## gas-phase reaction SiMe3(OMe) + NH3 → SiMe3(NH2) + MeOH
transition-state theory on ωB97M(2)//PBE0-D3(BJ) results
remark: not checked against measurements; the barrier from the reactants' complex may be much higher
log10 of the rate per molecule in s⁻¹ at a co-reactant partial pressure of 100 Pa and 200 °C: -14.4
log10 of the rate per molecule in s⁻¹ at a co-reactant partial pressure of 100 Pa and 300 °C: -11.5
log10 of the rate per molecule in s⁻¹ at a co-reactant partial pressure of 100 Pa and 400 °C: -9.4

## a-InGaZnO4 at a low density of 4.75 g/cm³, O atom (bonded to 2 Ga; to 3 Ga without the defect; 3.15 Å from the defect) at an O vacancy (charge +2; the missing O was bonded to 1 Ga and 2 Zn; nearest metals Ga at 2.5 Å, Zn at 2.8 Å, Zn at 2.9 Å, In at 3.0 Å and Ga at 3.7 Å)
r²SCAN results
remark: not checked against measurements; a learned potential made the glass; without the cell's charged background, about 0.2 eV higher per unit of positive charge; with the core hole its sign may differ
initial-state contribution to the O 1s binding energy shift from the average over O atoms in the defect-free film: 0.24 eV
initial-state O 1s core-level binding energy shift relative to the same atom in the defect-free structure: -0.09 eV

## Si-doped tetragonal Hf0.5Zr0.5O2 (P42/nmc) with 6.25% of the cation sites substituted, clamped to the polar phase's (111) plane at +2% biaxial strain, in its own lowest orientation, one quasi-random Hf15Zr15Si2O64 cell
r²SCAN results
remark: not checked against measurements; the tetragonal cell is distorted, and is tetragonal only on average
mean high-frequency relative permittivity: 4.74

## gas-phase dissociation Al(acac) → Al + acac, acac: acetylacetonato
PBE0-D3(BJ)//ωB97X-D3(BJ) results
remark: not checked against measurements
bond cleavage energy at 0 K: 5.05 eV

## zinc-blende AlP (F-43m), Mo on Al's site, with the pure elements as reservoirs
r²SCAN with HSE06 band edges results
remark: not checked against measurements
formation energy with the Fermi level at midgap: 2.66 eV
equilibrium charge state for a mid-gap Fermi level: 1 e

## adsorbate-free Ir (111) facet, Co atom (bonded to 5 C, and to 3 Ir of the surface) of intact adsorbed CoCp2, coverage 0.98 per nm²
r²SCAN ΔSCF on r²SCAN+rVV10 geometries results
remark: its lab check passed, but had no case like this; partly dissociated, with a bond stretched by over 18%; its calibration, in a metal, may not carry over; less sure for a transition metal in a compound
Co 2p3/2 core-electron binding energy (CEBE) from EF on a scale anchored to one measured line: 778.53 eV

## InMe3 adsorbed on amorphous SiO2 with 4.1 F per nm², coverage 0.69 per nm², intact
r²SCAN+rVV10 results
remark: one small patch, and a learned potential made the glass; the surface is metastable, as it has a lower form
adsorption-induced deformation energy of the surface: 0.03 eV
distortion energy of the adsorbate, E_dist,ads: 0.03 eV
adsorbate-surface interaction energy E_int at the adsorbed geometry: -0.66 eV
E_ads,nl (nonlocal dispersion part of the adsorption energy): -0.43 eV

## amorphous HfO2, one Ne atom, at one cell's lowest site, centred 2.07 Å from the nearest atom of the undisturbed glass, closest contact Ne to O 2.30 Å
r²SCAN+rVV10 results
remark: not checked against measurements; a learned potential made the glass
insertion energy (from the gas phase, negative when bound): 0.66 eV
ZPE correction to the solution energy: 0.04 eV

## Lu3TlC (Pm-3m), r2SCAN structure
PBEsol results
remark: its Fermi surface is small, so slight doping could change this greatly
mean Fermi velocity vF: 3.09 ×10⁵ m/s

## bcc V, r2SCAN structure
PBEsol results
mean Fermi velocity vF: 4.74 ×10⁵ m/s

## Si, antimony–chlorine defect pair (Sb_{Si}–Cl_{i}), charge 0, C1 symmetry, local vibrational mode: the only one
r²SCAN results
remark: may depend on the cell's size and k-points
harmonic wavenumber: 534 1/cm
harmonic wavenumber (³⁷Cl in place of ³⁵Cl at the defect's Cl): 532 cm-1

## β-Si3N4, hydrogen in an interstitial position (H_{i}), charge +1, C3 symmetry, local vibrational mode: the 3rd highest of 3, mostly of atoms other than the defect's H, 2-fold degenerate, in a phonon gap
r²SCAN results
remark: may lie within the host's longitudinal optical band
fractional contribution to the kinetic energy of the mode from one nitrogen atom located 1.08 Å from the defect hydrogen: 0.62
fraction of the mode's kinetic energy on a nearby Si atom (largest contribution among 3 such atoms): 0.06
fraction of the mode's kinetic energy on a nearby Si atom (2nd largest contribution among 3 such atoms): 0.06
squared amplitude of the normalized mass-weighted eigenvector on a nearby Si atom (3rd largest value among 3 such atoms): 0.06
mode kinetic energy fraction on the defect H: 0.02

## SiH3SiH2 on the Si/Ti-terminated C54 TiSi2(131) surface (a < b < c setting)
rev-vdW-DF2 results
remark: an adsorbate has partly split
total net Bader charge summed over the adsorbate atoms: -0.81 e
adsorbate-induced work function change, one adsorbate per 1.11 nm²: 0.15 eV
highest unscaled harmonic adsorbate frequency ω_max: 2124 1/cm

## isolated neutral F–Pb diatomic system, lowest electronic state found, relative to the separate atoms
scalar-relativistic PBE0 results
remark: not checked against measurements; lacks spin-orbit coupling, which matters here
V(r = 1.5 Å): 2.962 eV
V(r = 1.6 Å): -0.513 eV
V(r = 1.8 Å): -3.732 eV

## adsorbed aluminum cluster of 6 atoms on single-layer WSe2, unreacted with the surface
r²SCAN+rVV10 results
remark: this method missed its lab check; the flat form isn't level
energy of the heaped or upright form less the flat-lying form: -0.97 eV

## Ru(10-15) with adsorbed SiO
r²SCAN+rVV10//rev-vdW-DF2 results
remark: the same calculation in rev-vdW-DF2 missed its lab check on binding energies
free energy of adsorption with harmonic vibrational contributions at 200 °C and 10 Pa: -3.57 eV
free energy of adsorption with harmonic vibrational contributions at 300 °C and 10 Pa: -3.32 eV
free energy of adsorption with harmonic vibrational contributions at 400 °C and 10 Pa: -3.07 eV